First-principles data

| Formula | Space group | Functional | Remark | Resistivity due to electron-phonon scattering at 295 K [μΩ cm] | Electron mean free path λ at 295 K, from the ρλ product and the phonon-limited resistivity [nm] |
|---|---|---|---|---|---|
| Heusler ScCu2Ga | Fm-3m | RPBE + Boltzmann transport with electron-phonon scattering | the same calculation in r2SCAN missed its lab check | 20.2 | 6.45 |